First-principles data

At the PBE level, B2 CoFe [Pm-3m, #221] shows a formation energy of -0.07 eV/atom.

At the r2SCAN level, the (01-12) surface of geikielite (MgTiO3) [R-3] shows a surface energy of 1.34 J/m2.

At the r2SCAN level, beryllium chromium nitride (Be4Cr3N7) [R3, #146] shows a formation energy of -0.75 eV/atom.

At the PBE level, AlSbO4 [P-421m, #113] shows a net magnetic moment of 0.00 μB/atom.

According to r²SCAN+D4, GeAs [C2/m, #12] has a formation energy of 0.10 eV/atom.

At the r2SCAN level, Li2BaSnSe4 [I-42m] shows an energy to give off solid Se of 0.89 eV per atom and a mass that the first step gives off as Se of 13.5 %.

At the PBE level, ScPdPtGa intermetallic [F-43m, #216] shows a volume of 16.4 Å³/atom.

According to r2SCAN, Mg2NiRu3Sn2 intermetallic [F-43m, #216] has a volume of 15.2 Å³/atom.